compound  symmetry  case  theory  remark  net spin moment of the cell [μB]  largest spin moment on one atom [μB]
Al2CdSO3  R-3m, No. 166  Cd-site Ag (AgCd), site fraction 1/4  revTPSS  -  0.906  0.211
kesterite-type SnZnCu2S4  -  neutral Zn-on-Sn antisite (ZnSn), calculated in a cell of 32 atoms  GGA-PBEsol  doubtful  0.138  0.012
MoSnS4  P-6m2, No. 187  S-site P (PS) (next to 3 Mo), site fraction 1/16  MS2  doubtful  0.042  0.010
SnF4  I4/mmm, No. 139  Sn-site Ga (GaSn), site fraction 1/5  r2SCAN+D3(BJ)  -  1  0.248